Simulation summary

r²SCAN+D3(BJ) gives As_Sn (site 1 of 2) in Ge₃Sn [Pmn2₁, No. 31] (1 of 8 replaced) a substitution energy of 0.32 eV.

PBEsol predicts that As_S in NaCl-type BaS (1 of 16 replaced) (remark: doubtful) has a substitution energy of 3.22 eV.

PW91 predicts that N substituting for C (site 2 of 2) in 4H-SiC [P63mc] (under -1% of biaxial strain in the (0001) plane, 1 in 16) (remark: doubtful: it includes the strain energy of another functional's geometry) has a substitution energy of 0.15 eV.

r2SCAN predicts that Cd substituting for Sn in Au5Sn [R32] (1 in 4) (remark: doubtful) has a substitution energy of -0.37 eV.

PET-OMat-S (machine-learned potential) gives Si_Ga (next to 3 P and 1 Sb) in Ga₂PSb [P3m1, No. 156] (1 of 18 replaced) a substitution energy of 1.18 eV.

MACE-MPA-0 (machine-learned potential) predicts that Co_Ni in Ni₃Si [Pm3̄m, No. 221] (1 of 24 replaced) has a substitution energy of 0.29 eV.

r2SCAN predicts that As_Ge (site 1 of 2) in GeSi₃Ti₂ [P2, No. 3] (1 of 6 replaced) has a substitution energy of -0.38 eV.

r²SCAN+D3(BJ) gives Cl_S (site 5 of 5) in S₅Se₃Sn₄ [P1, No. 1] (1 of 10 replaced) (remark: doubtful: it includes the strain energy of another functional's geometry) a substitution energy of -0.33 eV.

PBEsol gives Si substituting for P in half-Heusler LiMgP [F-43m] (1 in 16) a substitution energy of 2.82 eV.

PBEsol gives N_O in cubic O₃SrTi (1 of 24 replaced) (remark: doubtful) a substitution energy of 5.31 eV.

optB88-vdW gives Cu substituting for Mg in MgZnO2 [P-4m2] (1 in 8) (remark: doubtful: it includes the strain energy of another functional's geometry) a substitution energy of 5.30 eV.

PW91 gives Al_Ga (site 2 of 4) in AsGa₇P₆ [Cm, No. 8] (1 of 14 replaced) (remark: doubtful: it includes the strain energy of another functional's geometry) a substitution energy of -0.52 eV.